| Crystal | Symmetry | System | Functional | Electron affinity [eV] |
|---|---|---|---|---|
| Pb3O4 | Pbam, No. 55 | (010) surface, terminated by Pb (out of PbO) over O (out of PbO) and O, from the bulk band edges | hybrid DFT (HSE06) | 2.64 |
| ordered Mg0.75Hg0.25S | P-43m, No. 215 | (100) surface, terminated by Hg (out of MgHg) over 2 S, from the bulk band edges | DFT (r2SCAN) | 4.13 |
| Mg2WO5 | Cmcm | (100) surface, ending in Mg2WO5 over Mg2WO5, from the bulk band edges | DFT (r2SCAN) | 4.21 |
| CaAg2F4 | Cmmm | (241) surface, ending in 2 F over CaAg2, from the bulk band edges | hybrid DFT (HSE06) | 4.31 |
| C24H22Na2O12P4 | P-1 | (001) surface, ending in Na over O, from the bulk band edges | hybrid DFT (HSE06) | 2.33 |
| CuAlTeS | Cc, No. 9 | (11-1) surface, terminated by Cu over S, from the bulk band edges | DFT (r2SCAN) | 3.28 |
| CoV2Se4 | C2/m, No. 12 | (001) surface, terminated by Se over half a layer of Co and V, from the bulk band edges | hybrid DFT (HSE06) | 4.82 |
| Na14Mn2O9 | P-3, No. 147 | (0001) surface, terminated by 3 Na over 3 O, from the bulk band edges | hybrid DFT (HSE06) | 0.68 |
| LiCrP2O7 | P21, No. 4 | (100) surface, terminated by O over O, from the bulk band edges | r2SCAN+U | 4.96 |
| LaZnPO | P4/nmm | (101) surface, ending in La over ZnO, from the bulk band edges | hybrid DFT (HSE06) | 1.66 |
| LiGeTaO5 | C2/c | (110) surface, ending in Ge over LiO2, from the bulk band edges | DFT (r2SCAN) | 3.28 |
| BaZnAsF | P4/nmm | (100) surface, ending in BaZnAsF over BaZnAsF, from the bulk band edges | DFT (r2SCAN) | 2.91 |
| AgVP2S6 | P2/c | (100) surface, ending in S over 2 S, from the bulk band edges | hybrid DFT (HSE06) | 5.03 |
| sillenite Bi12GeO20 | - | (100) surface, terminated by half a layer of O over 2 O, from the bulk band edges | DFT (r2SCAN) | 2.05 |
| C16H12NiO12 | P-1, No. 2 | (1-11) surface, terminated by H2O (out of H2O2) over half a layer of H, O (out of H2O2) and H2O, from the bulk band edges | hybrid DFT (HSE06) | 3.64 |
| Pb2(HF2)(PF6)F2 | P-1, No. 2 | (10-1) surface, terminated by 2 F over F, from the bulk band edges | r2SCAN+rVV10 | 2.36 |
| YAgSe2 | P-421m, No. 113 | (100) surface, terminated by Se over YAg, from the bulk band edges | hybrid DFT (HSE06) | 4.46 |
| ordered InAs0.75P0.25 | Pmm2, No. 25 | (001) surface, terminated by In over AsP, from the bulk band edges | hybrid DFT (HSE06) | 3.98 |
| CoFeO(PO4) | Pnma, No. 62 | (010) surface, terminated by half a layer of Co over O, from the bulk band edges | r2SCAN+U | 4.57 |
| tetragonal YNbO4 | - | (112) surface, terminated by O over 2 O, from the bulk band edges | DFT (r2SCAN) | 3.35 |
| orthorhombic La2TiO5 | - | (101) surface, terminated by O over Ti, from the bulk band edges | hybrid DFT (HSE06) | 1.36 |
| Ba4TiRu3O12 | R-3m | (10-11) surface, ending in Ba over O, from the bulk band edges | hybrid DFT (HSE06) | 2.52 |
| Cs2HgO2 | I4/mmm, No. 139 | (001) surface, terminated by Cs over O, from the bulk band edges | r2SCAN+rVV10 | 0.33 |
| Sn2Te5 | C2/m, No. 12 | (100) surface, terminated by SnTe over Te, from the bulk band edges | r2SCAN+rVV10 | 4.31 |